- Sc3InO6 [Cmc2_1]: DFT-r2SCAN mass per unit volume 4.95 g/cm^3, formation energy with respect to competing phases 134 meV/atom, cohesive energy (E_coh) 6.37 eV atom⁻¹
- BaCa2UN4(101) [Fmm2]: DFT-r2SCAN (remark: may be polar) surface energy per unit area 0.70 J/m^2
- YCuSi2 [Cmcm], (131) surface: DFT-r2SCAN surface energy per unit area 1.14 J/m^2
- Sr3IrO6 [P2_1/c]: DFT-r2SCAN formation energy from the elements -2.29 eV atom⁻¹